rev-vdW-DF2//r2SCAN+rVV10 gives the reaction Hf(NMe2)4 → C8H23HfN4* + H* (by C-H scission; Hf(NMe2)4 = tetrakis(dimethylamido)hafnium) at a full inhibitor layer of (dimethylamino)dimethyl(octyl)silane (bound by SiMe2(nOct)(NMe2) → SiC12H28N* + ½ H2; 1.9 per nm²), less one molecule per cell, on bare Ru(0001) (1.57 nm² cell) (remark: not checked against measurements; the inhibitors move aside, over an unknown barrier; the reference layer relaxed to a lower form) a reaction energy before product desorption, relative to the separated reactants of -0.69 eV.

r2SCAN+rVV10 gives the reaction C11H19O2* + H2 → Hthd + H* at a full inhibitor layer of 2,2,6,6-tetramethyl-3,5-heptanedione (enol) (bound by Hthd → C11H19O2* + ½ H2; 1.3 per nm²) on clean Mo(110) (cell footprint 1.54 nm²) (remark: this method missed its lab check on layers' densities and losses; a higher saddle may lie on the way) a ΔE‡ relative to the separated reactants of 0.63 eV and a largest barrier from any local minimum along the path of 1.49 eV.

r2SCAN+rVV10 gives the reaction LaCp3 → C15H14La* + H* (by C-H scission, with the H going to the surface's N; LaCp3 = tris(cyclopentadienyl)lanthanum) on clean TiN(100) surface (cell footprint 1.16 nm²) an interatomic distance across the newly formed H–N bond in the relaxed product of 1.05 Å.

transition-state theory on HSE06-D3(BJ)//r2SCAN+rVV10 predicts that tetrakis(dimethylamido)hafnium adsorbed on a full inhibitor layer of dichlorodimethylsilane (bound by SiMe2Cl2 + H* → SiC2H6Cl* + HCl; 3.3 per nm²), less one molecule per cell, on amorphous HfO2 surface with an OH density of 6.7 nm⁻² (10 Pa gas pressure, 1.19 nm² cell) (remark: not checked against measurements; one patch of a glass that a learned potential made; with estimated vibrations) has a base-10 logarithm of the equilibrium fractional coverage of the intact adsorbate at 250 °C, without reactions of -7.7.

transition-state theory on r2SCAN+rVV10 gives HfCl4 adsorbed on a full inhibitor layer of (dimethylamino)trimethylsilane (bound by SiMe3(NMe2) + H* → SiC3H9* + C2H7N; 2.5 per nm²), less one molecule per cell, on hydroxylated SiO2(101) in the α-cristobalite phase with 4.9 single (Q³) silanol sites per nm² (10 Pa gas pressure, 1.63 nm² cell) (remark: not checked against measurements; with estimated vibrations) a base-10 logarithm of the equilibrium fractional coverage of the intact adsorbate at 250 °C, without reactions of -3.1.

transition-state theory on r2SCAN+rVV10 predicts that the reaction Hf(NMe2)4 → C8H23HfN4* + H* (by C-H scission; Hf(NMe2)4 = tetrakis(dimethylamido)hafnium) at a full inhibitor layer of (dimethylamino)dimethyl(octyl)silane (bound by SiMe2(nOct)(NMe2) → SiC11H26N* + CH3*; 1.3 per nm²), less one molecule per cell, on clean W(110) (10 Pa gas pressure, 1.48 nm² cell) (remark: not checked against measurements; with estimated vibrations) has a log10 of the site-normalised net rate (s⁻¹) at 150 °C, parallel reactions not considered of 1.6, a log10 of the site-normalised net rate (s⁻¹) at 250 °C, parallel reactions not considered of 0.0 and a log10 of the site-normalised net rate (s⁻¹) at 350 °C, parallel reactions not considered of -1.1.

r2SCAN+rVV10 gives the reaction MoO2Cl2 → MoO2Cl* + Cl* at a full inhibitor layer of pyridine (bound by pyridine → C5H4N* + ½ H2; 5.2 per nm²) on bare cubic TaN(100), distorted (cell footprint 1.54 nm²) (remark: not checked against measurements; the ideal slab's distortion is peculiar to this cell; the reference layer relaxed to a lower form) a ΔE‡ relative to the separated reactants of 1.47 eV, an inhibitor-induced shift in transition-state energy (inhibited minus uninhibited surface, each at its best site) of 7.39 eV and a reaction energy before product desorption, relative to the separated reactants of 0.20 eV.

transition-state theory on ωB97M-V//r2SCAN+rVV10 gives H2 adsorbed on a full inhibitor layer of butyltrihydroxysilane (bound by Si(nBu)(OH)3 + OH* → SiC4H11O3* + H2O; 3.6 per nm²) on amorphous Al2O3 surface with an OH density of 7.2 nm⁻² (10 Pa gas pressure, 1.11 nm² cell) (remark: r2SCAN+rVV10 missed its lab check on layers' densities and losses; one patch of a glass that a learned potential made; the slab has a lower form) a base-10 logarithm of the equilibrium fractional coverage of the intact adsorbate at 250 °C, without reactions of -7.4.

RPBE//r2SCAN+rVV10 gives the reaction Ru(dmbd)(CO)3 → Ru(dmbd)(CO)2* + CO* (Ru(dmbd)(CO)3 = tricarbonyl(2,3-dimethylbutadiene)ruthenium) on pristine NiSi(010) in the Pnma setting, where b is the smallest lattice parameter (cell footprint 1.13 nm²) (remark: not checked against measurements; the slab has a lower form) a reaction energy before product desorption, relative to the separated reactants of -0.20 eV.

r2SCAN+rVV10 predicts that tricarbonyl(2,3-dimethylbutadiene)ruthenium adsorbed on β-Si3N4(0001) surface with 6.0 Cl atoms and 6.0 NH groups per nm² (cell footprint 1.50 nm²) has a Δμ per cell on adsorption (positive for positive end outward) of -0.05 e Å, a ZPE correction to the adsorption energy of 0.01 eV and an adsorption entropy ΔS_ads at 250 °C and 1 bar, harmonic approximation of -189 J/(mol K).

r2SCAN+rVV10 predicts that MoF6 adsorbed on hydroxylated rutile-type SnO2(110) with 4.7 μ1-OH and 4.7 μ2-OH per nm² (cell footprint 1.29 nm²) (remark: includes a surface proton's move; sensitive to the slab's thickness) has a Δμ per cell on adsorption (positive for positive end outward) of -0.96 e Å, a ZPE correction to the adsorption energy of 0.01 eV and an adsorption entropy ΔS_ads at 250 °C and 1 bar, harmonic approximation of -182 J/(mol K).

transition-state theory on optB88-vdW//r2SCAN+rVV10 predicts that the reaction Ru(EtCp)2 → C14H17Ru* + H* (by C-H scission; Ru(EtCp)2 = bis(ethylcyclopentadienyl)ruthenium) at a full inhibitor layer of octylphosphonic acid (bound by OctPO3H2 → PC8H18O3* + ½ H2; 5.4 per nm²), less one molecule per cell, on clean Cu(111) (10 Pa gas pressure, 1.48 nm² cell) (remark: not checked against measurements; from a constrained structure, not a true saddle; the final products' energy is unknown; the inhibitors move aside, over an unknown barrier; the reference layer relaxed to a lower form; with estimated vibrations) has a log10 of the site-normalised net rate (s⁻¹) at 150 °C, parallel reactions not considered of -36.0, a log10 of the site-normalised net rate (s⁻¹) at 250 °C, parallel reactions not considered of -29.2 and a log10 of the site-normalised net rate (s⁻¹) at 350 °C, parallel reactions not considered of -24.6.